First-principles data

formula & system & functional & remark & Δ$_r$E for separately adsorbed species [eV] \\
\hline
reaction Ir(MeCp)(cod)* → Ir(cod)* + (MeCp)* on Ir(100) & cod: 1,5-cyclooctadiene & RPBE//rev-vdW-DF2 & this method puts whole depositions too far uphill & -3.33 \\